Calculated properties

Within ωB97M-V//r2SCAN+rVV10, the reaction O-H* + Ru(dmpd)2 → O-Ru(dmpd)* + Hdmpd (Ru(dmpd)2 = bis(2,4-dimethylpentadienyl)ruthenium) on amorphous SiO2 with 4.1 OH per nm² (1.45 nm² cell) (remark: r2SCAN+rVV10 missed its lab check on barriers; a higher saddle may lie on the way; a lower path may exist; one patch of a glass that a learned potential made; the saddle may be that of another motion; the slab has a lower form) is found to have an activation barrier relative to the adsorbed state of 1.52 eV and an energy of the transition state with respect to the separated reactants of 0.13 eV. Within rev-vdW-DF2//r2SCAN+rVV10, the reaction C2H4(g) → C2H4* (addition to dangling bonds; one C atom bonds to each site) at the two atoms of one dimer (bare Si and bare Si) on clean Si(001) 2×1 (2.36 nm² supercell) (remark: r2SCAN+rVV10 missed its lab check on barriers) is found to have an Ea from the adsorbed state of 0.09 eV, an ETS − E(separated reactants) of -0.66 eV and a reverse reaction barrier of 1.41 eV.